tetragonal lanthanum scandium indium nitride La5ScIn2N2 (I4/mmm) was studied in PBEsol, where its energy of formation equals -0.94 eV per atom.